Simulation summary

formula & symmetry & system & functional & remark & result \\
\hline
monoclinic ZrO2 & P21/c & interstitial Fe, charge +3, 3 unpaired electrons, no free-carrier scattering, 1e20 defects/cm³, axes a < b < c & PBEsol (partly with r2SCAN force constants) + T-matrix and Boltzmann transport & the same calculation in r2SCAN missed its lab check on dopants that give free carriers; the defect's scattering is probably a little low; leaves out scattering by the defect's spin or reorientation; the host's anharmonic force constants fit less well than usual & lattice contribution to the thermal conductivity parallel to a at room temperature 8.56 W/m·K; κ$_L$ along b at room temperature 9.96 W/m·K; κ$_{lat}$ normal to the ab plane at room temperature 7.62 W/m·K \\
an O vacancy near the interface of HfO2 on GaAs(110) & - & 0.0 Å into the GaAs from interface 1, the upper (110) face of GaAs against HfO2, at a site bonded to 1 Ga + 1 Hf & DFT-HSE06 & one site in one model; this method missed its lab check & ε(0/-2) − E$_{VBM}$, GaAs 1.24 eV; energy from the 0/-2 defect transition level up to the GaAs CBM 0.01 eV; thermodynamic charge-state transition energy (0/-2) measured from the valence band top of amorphous HfO$_2$ 4.73 eV; (0/-2) charge transition level below the CBM of amorphous HfO$_2$ 0.82 eV \\
the aqueous cleavage of the Si-O bond of Si(OH)2F-OSi(OH)3 (a cluster model of SiO2) by H3PO4 & - & 6 further explicit waters, etchant at 1 mol/L, associative path & ωB97M-V/SMD//B3LYP-D4 & this method missed its lab check & Gibbs free energy of association of the separated reactants into the reactant complex at 25 °C 3.2 kJ/mol; ΔG‡(TS1) vs. separated reactants (Si–O formation, 25 °C) 27.9 kJ/mol; G$_{rel}$ of the 1st intermediate (adduct, T = 25 °C, referenced to separated reactants) 19.6 kJ/mol; ΔG of TS2 vs. separated reactants (H transfer, 25 °C) 57.4 kJ/mol; Gibbs free energy of the second intermediate (adduct) relative to the separated reactants at 25 °C 55.7 kJ/mol; ΔG(separated reactants → Si-O cleavage TS3) at 25 °C 56.2 kJ/mol \\
In-Ga-Zn oxide (amorphous, 1:3:6 metal atomic ratio) & - & Zn atom (bonded to 4 O; to 5 O without the defect; 3.28 Å from the defect) at interstitial H (charge +1; as a hydroxyl; nearest metals Ga at 2.4 Å, Zn at 2.6 Å, Zn at 2.6 Å, Ga at 2.8 Å and Zn at 3.1 Å) & LAK on r2SCAN geometries & such values missed their lab check; a learned potential made the glass & ⁶⁷Zn C_Q 37.2 MHz \\
3C-GaP & - & Cl$_{\mathrm{i}}$ defect, in the lowest-energy configuration along its migration path & DFT-HSE06 & a rival form or path lies close; not checked against measurements & relaxation volume ΔV$_{rel}$ of the -1 charge state, Fermi energy at the valence band edge 25.0 Å³; relaxation volume of the defect with charge -1, electron chemical potential at the CBM 28.3 Å³ \\
one-third dissociated H$_2$S monolayer on zinc-blende ZnS(110) (one molecule per surface Zn, fragments SH and H) & - & band of the wag of SH2 bonded to Zn (mixed with the rock of SH2 bonded to Zn; the higher in wavenumber of 2 such; one mode per cell) at the reacting site before the step S-H* + SiMe3(NMe2) → S-SiMe3* + HNMe2, slab model with a cell area of 1.2 nm² & rev-vdW-DF2 & not checked against measurements & I$_{IR}$ per cell (E ⊥ surface) 0.0 km/mol \\
WBr5 on Si-terminated tetragonal WSi2(112) with 5.6 preadsorbed I atoms per nm² & - & periodic surface cell of 1.24 square nanometres & RPBE//rev-vdW-DF2 & the same calculation in rev-vdW-DF2 missed its lab check on clean surfaces; the surface itself rearranges; the layer has a lower arrangement that the search missed; may include a further rebuilding of the surface; it binds differently on the clean surface & adsorption energy relative to that on the clean surface (positive = destabilized) 2.07 eV \\
amorphous InGaZnO4 of low density (5.53 g/cm³) & - & Zn atom (bonded to 3 O; 3.89 Å from the defect) at an O vacancy holding one H (charge -1; as H on metal; the missing O was bonded to 1 Ga and 2 Zn; nearest metals Zn at 1.2 Å, Zn at 1.8 Å, Ga at 1.9 Å, Zn at 3.3 Å and Ga at 3.8 Å) & DFT-r2SCAN & not checked against measurements; a learned potential made the glass; it may ionize in a larger cell; metals trap two of the electrons, and in HSE06 such forms are almost never as stable as charge +1; without the cell's charged background, about 0.2 eV higher per unit of positive charge; with the core hole its sign may differ & Zn 1s XPS binding energy shift (initial-state approximation) referenced to the mean of all Zn sites in the defect-free film 0.96 eV; Zn 1s binding energy shift in the initial-state approximation, relative to the same atom without the defect 0.04 eV \\